crystal	symmetry	method	remark	highest optical phonon frequency at Γ [cm⁻¹]
Ca2Cu	Pnma	r2SCAN+rVV10	without LO-TO splitting	191
Ca3ZnGe5O14	P321	r2SCAN	without LO-TO splitting	837
K2BiInI6	R3	r2SCAN+rVV10	without LO-TO splitting	110
La3NSe3	Pnma	r2SCAN+rVV10	without LO-TO splitting	487